Computed values

We ran r²SCAN on Al2InLuO6 in R3 (remark: doubtful: it includes the strain energy of another functional's geometry) and found that its E_form is -3.00 eV per atom.
We ran SevenNet-l3i5 (machine-learned potential) on GeLuNbO8Si in I-4m2 and found that its Debye temperature derived from elastic moduli is 559.5 K.
We ran PBE0 on substitutional Ag on the Cd site (site 3 of 6) in Cd6S5Se in P3m1 (Ag doping level: 16.7%) and found that its calculated max. energy gap near EF is 1.047 eV and its calculated energy gap between occupied and unoccupied states is 0.000 eV.
We ran LDA on the (110) facet of CdO (cadmium monoxide) in F-43m (7.1 Å thick layer) and found that its surface formation energy is 0.97 J/m^2. In the lab, CdO (Fm-3m) shows a mean surface energy of 0.5 J/m² (rough surface enthalpy from heat of dissolution of powder, heat of solution calorimetry).
When 4H-carborundum(10-10) (film thickness: 8.0 Å, termination: H) is calculated with LDA, the EA is 2.46 eV.
When Sb substituting for Zr (site 1 of 2) in HfZr3O8 in Pmm2 (1 in 6) is calculated with RPBE, the M_tot per cell is 0.985 μB and the maximum site-projected spin moment is 0.224 μB.
We ran r²SCAN on the (100) surface of Y2Pd2Pb in P4/mbm (11.6 Å film) and found that its surface formation energy is 1.22 J/m^2.
We ran PBEsol on AlIn2N4Sc in Pmmm and found that its electron effective mass m* is 0.14 m₀.
We ran HSE06 on GeSb2Te4 (GST-124) in R3m (remark: doubtful: the step to a band edge, which was taken from another method's bands, may not hold here) and found that its calculated Eg^dir is 0.355 eV.
We ran PBE on the neutral H interstitial in MoO8Pb2W in I-4 (simulation box of 24 atoms) and found that its calculated max. energy gap near EF is 1.838 eV and its calculated energy gap between occupied and unoccupied states is 0.432 eV.
When the neutral H interstitial in MoN2Ti in P-3m1 (referenced to the elemental phases, 36 atoms per supercell, biaxial ε∥ = +0.5% in (0001)) is calculated with rev-vdW-DF2 (remark: doubtful: it includes the strain energy of another functional's geometry), the formation energy E_f is 1.46 eV.
When a (110) film of Si2N2O (about 14 Å thick, with Sb for the outermost N) is calculated with LDA, the ionization potential (IP) is 5.16 eV.
We ran PBE+D3(BJ) on a two-dimensional (2D) nanosheet of Ga3SeTe2 in C2/m (2L) and found that its cleavage energy Ecl is 0.33 J/m^2.
We ran PET-OMat-S (machine-learned potential) on pyrite-type nickel diarsenide(001) (8.7 Å thick layer) and found that its surface formation energy is 0.67 J/m^2.
When Mo3Sn(0001) in P63/mmc (9.3 Å thick layer) is calculated with PBEsol, the surface formation energy is 1.65 J/m^2.
We ran r2SCAN+D3(BJ) on NiGa2S4 (nickel thiogallate) in P-3m1 (remark: not the ground state) and found that its maximum site-projected spin moment is 1.385 μB.
We ran SevenNet-l3i5 (machine-learned potential) on the (001) facet of Ta2C (ditantalum carbide) in Pbcn (8.1 Å thick layer) and found that its surface formation energy is 2.71 J/m^2.
When AlN5Sc3Y in R3m is calculated with r2SCAN+D3(BJ), the calculated max. energy gap near EF is 0.455 eV and the calculated energy gap between occupied and unoccupied states is 0.455 eV.
When HfS2Se2Zr in P3m1 is calculated with PBE+D3(BJ), the calculated max. energy gap near EF is 0.454 eV and the calculated energy gap between occupied and unoccupied states is 0.454 eV.
When neutral antisite Ge on the Zr sublattice in GeTe4Zr in Cmc21 (36-atom supercell, referenced to the pure elements) is calculated with PBEsol (remark: doubtful: it includes the strain energy of another functional's geometry), the formation energy E_f is 3.48 eV.
We ran PET-OMat-S (machine-learned potential) on Bi2MgTiZr2 in Immm (remark: without LO-TO splitting) and found that its highest-frequency Γ mode without LO–TO splitting is 283 1/cm.
We ran HSE06 on a sheet of ScGe2SbSe5 in P3m1 (1 layer) and found that its calculated Eg^dir is 1.030 eV.
When substitutional Pb on the Al site (next to 3 Al and 11 Li) in Al4Li5 in C2/m (1 in every 32 substituted) is calculated with r2SCAN+rVV10, the substitutional energy is -0.12 eV.
We ran SevenNet-l3i5 (machine-learned potential) on WHfTiVO8 in P2 and found that its max. Γ phonon freq. (computed cell) is 799.8 1/cm.